Ag2Mn3S6 (C2/m), at 300 K | DFT (r2SCAN) (remark: metallic, and in good metals electrons carry most of the heat; the lattice part leaves out scattering by electrons, so may be too high) | lattice contribution to the thermal conductivity along a within one grain of size 100 nm: 0.99 W/m-K | intragrain lattice thermal conductivity along b for a grain size of 100 nm: 1.5 W/m-K | intragranular κ_lat along the c axis (grain size 100 nm): 0.77 W/m-K
LiSr4Si4N8F (P4nc), at 600 K | DFT (r2SCAN) | lattice contribution to the thermal conductivity along a within one grain of size 100 nm: 2.2 W/m-K | intragrain lattice thermal conductivity along b for a grain size of 100 nm: 2.2 W/m-K | intragranular κ_lat along the c axis (grain size 100 nm): 3.3 W/m-K
SrZn2O3 (Immm), at 300 K | DFT (r2SCAN) | lattice contribution to the thermal conductivity along a within one grain of size 100 nm: 3.8 W/m-K | intragrain lattice thermal conductivity along b for a grain size of 100 nm: 3.7 W/m-K | intragranular κ_lat along the c axis (grain size 100 nm): 2.9 W/m-K
AgBO2 (I-42d), at 300 K | DFT (r2SCAN) | lattice contribution to the thermal conductivity along a within one grain of size 100 nm: 6.2 W/m-K | intragrain lattice thermal conductivity along b for a grain size of 100 nm: 6.2 W/m-K | intragranular κ_lat along the c axis (grain size 100 nm): 5.8 W/m-K
rhombohedral YOCl, at 600 K | r2SCAN+rVV10 | lattice contribution to the thermal conductivity along a within one grain of size 100 nm: 6.7 W/m-K | intragrain lattice thermal conductivity along b for a grain size of 100 nm: 6.7 W/m-K | intragranular κ_lat along the c axis (grain size 100 nm): 0.58 W/m-K
Mg2Te3O8 (C2/c), at 300 K | DFT (r2SCAN) | lattice contribution to the thermal conductivity along a within one grain of size 100 nm: 2.6 W/m-K | intragrain lattice thermal conductivity along b for a grain size of 100 nm: 2.0 W/m-K | intragranular κ_lat along the c axis (grain size 100 nm): 2.7 W/m-K
AgIrCl6 (C2), at 300 K | r2SCAN+rVV10 | lattice contribution to the thermal conductivity along a within one grain of size 100 nm: 1.2 W/m-K | intragrain lattice thermal conductivity along b for a grain size of 100 nm: 1.1 W/m-K | intragranular κ_lat along the c axis (grain size 100 nm): 0.57 W/m-K
Ca2InOsO6 (P21/c), at 600 K | DFT (r2SCAN) | lattice contribution to the thermal conductivity along a within one grain of size 100 nm: 2.4 W/m-K | intragrain lattice thermal conductivity along b for a grain size of 100 nm: 2.5 W/m-K | intragranular κ_lat along the c axis (grain size 100 nm): 2.4 W/m-K
GdBi2O4Cl (P4/mmm), at 300 K | DFT (r2SCAN) | lattice contribution to the thermal conductivity along a within one grain of size 100 nm: 6.6 W/m-K | intragrain lattice thermal conductivity along b for a grain size of 100 nm: 6.6 W/m-K | intragranular κ_lat along the c axis (grain size 100 nm): 0.79 W/m-K
CuCo3Sn2S8 (Imm2), at 300 K | DFT (r2SCAN) (remark: metallic, and in good metals electrons carry most of the heat; the lattice part leaves out scattering by electrons, so may be too high) | lattice contribution to the thermal conductivity along a within one grain of size 100 nm: 3.4 W/m-K | intragrain lattice thermal conductivity along b for a grain size of 100 nm: 3.5 W/m-K | intragranular κ_lat along the c axis (grain size 100 nm): 3.0 W/m-K
CuInSe2 (I-42m), at 300 K | r2SCAN+rVV10 | lattice contribution to the thermal conductivity along a within one grain of size 100 nm: 2.2 W/m-K | intragrain lattice thermal conductivity along b for a grain size of 100 nm: 2.2 W/m-K | intragranular κ_lat along the c axis (grain size 100 nm): 0.51 W/m-K
Sr2SnS3F2 (Pnma), at 300 K | DFT (r2SCAN) | lattice contribution to the thermal conductivity along a within one grain of size 100 nm: 2.0 W/m-K | intragrain lattice thermal conductivity along b for a grain size of 100 nm: 1.2 W/m-K | intragranular κ_lat along the c axis (grain size 100 nm): 1.5 W/m-K
InPO4 (Pnma), at 600 K | DFT (r2SCAN) | lattice contribution to the thermal conductivity along a within one grain of size 100 nm: 1.9 W/m-K | intragrain lattice thermal conductivity along b for a grain size of 100 nm: 2.0 W/m-K | intragranular κ_lat along the c axis (grain size 100 nm): 1.6 W/m-K
NaCdPO4 (Pnma), at 300 K | DFT (r2SCAN) | lattice contribution to the thermal conductivity along a within one grain of size 100 nm: 1.6 W/m-K | intragrain lattice thermal conductivity along b for a grain size of 100 nm: 2.6 W/m-K | intragranular κ_lat along the c axis (grain size 100 nm): 2.1 W/m-K
BaBiO(BO3) (C2/m), at 300 K | DFT (r2SCAN) | lattice contribution to the thermal conductivity along a within one grain of size 100 nm: 0.78 W/m-K | intragrain lattice thermal conductivity along b for a grain size of 100 nm: 2.8 W/m-K | intragranular κ_lat along the c axis (grain size 100 nm): 1.1 W/m-K
SrAl4Sb2O12 (I4/m), at 300 K | DFT (r2SCAN) | lattice contribution to the thermal conductivity along a within one grain of size 100 nm: 3.3 W/m-K | intragrain lattice thermal conductivity along b for a grain size of 100 nm: 3.3 W/m-K | intragranular κ_lat along the c axis (grain size 100 nm): 4.9 W/m-K